formula; symmetry; system; method; remark; result
Mo2TiTe6; No. 12; -; BEEF-vdW; doubtful; electronic DOS in a window of about ±0.2 eV centered on the Fermi energy 0.395 states/eV per atom
stannous oxide; No. 198; -; PET-OMat-S (machine-learned potential); -; "average lattice thermal conductivity at 300 K 4.441 W/mK; κl,avg (300 K, no isotope scattering) 4.514 W/mK"
CdZn3Se4; No. 160; biaxial ε∥ = +1.2%, (11-20) plane; r²SCAN; -; lowest optical phonon frequency at Γ (imaginary shown as negative) 34.56 cm-1
AgCuGa2Se4; No. 121; -; PBEsol; -; "C44 32.32 GPa; νH 0.341; polycrystalline P-wave velocity 4.117 km s⁻¹; transverse wave speed cT in a polycrystalline solid 2.022 km s⁻¹; θD from elastic constants 238.2 K"
NiZnTe; No. 216; -; WC; -; "electronic DOS in a window of about ±0.2 eV centered on the Fermi energy 0.292 states/eV per atom; mean carrier speed at the Fermi energy 5.467 10⁵ m/s"
Ca2Al2Se5; No. 164; -; HSE06+D3; -; V/N 26 Å^3/atom
NiAs-type BaO; P63/mmc; +1.2% uniaxial strain along [1-100]; B3LYP; -; lowest optical phonon frequency at Γ (imaginary shown as negative) 72.51 cm-1
BaSrSe2O6; R-3; +1.5% uniaxial strain along [1-100]; r²SCAN; -; mean ε_trans -0.674 %
Hf4TeSe3; No. 107; -; HSE06+D3(BJ); -; heat of formation -1.2 eV atom⁻¹
TiRu7; No. 225; -; HSE06; -; calculated E_gap 0.0 eV
zirconium digermanide; No. 180; -; r²SCAN; -; "ρ 7.229 g/cm³; average distance from each atom to its closest neighbor 2.784 angstrom; length of lattice vector a 5.154 angstrom; c 7.083 angstrom; ⟨d⟩ from the Zr site to its 10 NNs 2.905 angstrom"
LaAl2C2; No. 164; -; PBEsol; -; "electronic DOS in a window of about ±0.2 eV centered on the Fermi energy 0.248 states/eV per atom; G_VRH 115.5 GPa; Young's modulus (Voigt–Reuss–Hill average) 273.2 GPa; C11 276.8 GPa; C12 62.23 GPa; C13 82.79 GPa"
GaRhF6; No. 148; -; HSE06; without LO-TO splitting; top zone-centre optical mode 657 cm-1
In2Ga4AlN7; No. 44; -; PET-OMAD-S+D3(BJ) (machine-learned potential); -; compression modulus 173 GPa
MgTlSb; No. 129; -; LDA; -; heat of formation -0.2 eV atom⁻¹
TaIrNi; No. 44; -; SevenNet-0 (machine-learned potential); doubtful: it relaxed to a cell whose proportions differ from the given one's by over 8%; "G_VRH 24.62 GPa; Young's modulus (Voigt–Reuss–Hill average) 71.08 GPa; νH 0.444; polycrystalline P-wave velocity 3.816 km s⁻¹; transverse wave speed cT in a polycrystalline solid 1.215 km s⁻¹; θD from elastic constants 169.6 K"
HfVSi2O7; C2; at 3 GPa; HISS; -; maximum atom-resolved spin moment 2.446 Bohr magnetons
dinickel germanide; No. 194; biaxial ε∥ = +1%, (0001) plane; LDA; -; "electronic DOS in a window of about ±0.2 eV centered on the Fermi energy 0.584 states/eV per atom; strain energy Es 3.185 meV atom⁻¹; ⟨σ∥⟩ (tension positive) 4.606 GPa"
Li2ScRhO4; No. 10; -; HSE06; -; calculated E_gap 3.2 eV
IrAl5; No. 47; biaxial ε∥ = +1.6%, (010) plane; HISS; -; V/N 15 Å^3/atom
NbCrCo; No. 74; -; PET-OMat-S (machine-learned potential); without LO-TO splitting; top zone-centre optical mode 316 cm-1
Cu5Si; P-62m; -; HSE06; -; electronic DOS in a window of about ±0.2 eV centered on the Fermi energy 0.230 states/eV per atom
Al2Ga2PAs3; No. 25; -; GFN1-xTB (tight binding); -; lowest optical phonon frequency at Γ (imaginary shown as negative) 55.47 cm-1
ZrSn3S5Se3; R3m; -; MACE-MPA-0 (machine-learned potential); -; V/N 25 Å^3/atom